crystal & case & method & remark & Bader partial charge q of the Si reaction center in the transition state [e] \\
\hline
(101) face of α-cristobalite (SiO₂) bearing 4.9 single silanols (≡Si–OH) per square nanometre & reaction O-SiH3* + MeOH → O-SiH2(OMe)* + H2 (co-reactant's ligand exchange; following O-H* + SiH3(NiPr2) → O-SiH3* + HNiPr2; the grafted Si is bonded to one O of the surface), slab area 1.63 nm² per cell & r²SCAN+rVV10 & charges from the smooth valence density & 2.91 \\